Computed values

[ωB97X-D3(BJ)] gaseous WF5(OtBu)⁺, doublet, cation of: (tert-butoxo)pentafluorotungsten (remark: the ion is at best metastable): maximum F-W-O angle = 176 °